DFT results

DFT-HSE06 gives Ta2VO6 (P42/mnm) (+1% biaxial strain in the (100) plane) (remark: not the ground state) a magnetic moment per atom of 0.3 μB/atom.